Computed values

compound	case	functional	remark	rigid-band blue shift of the absorption edge of the undoped host at the same electron density [eV]	optical effective mass of the undoped host in the rigid-band approximation at the same electron concentration [m0]	unscreened plasma energy Ep for an equal density of conduction electrons in the frozen band structure of the undoped crystal [eV]
MgZnO₂:Al (space group Pmc2₁) with Al substituting 12.5% of Zn, [Al_Zn] = 2.6×10²¹ cm⁻³	ordered alloy, neutral dopants in a periodic supercell, undoped r2SCAN lattice parameters, without SOC	TASK on r2SCAN geometries	the same calculation in HSE06 missed its lab check	1.508	0.599	2.47